When interstitial Cl (Cl_i) in In4AsP3 [#215] (alloy with ordered site occupancies) is calculated with HSE06, the nearest-neighbor Cl-P distance (charge state +1) is 2.12 Å.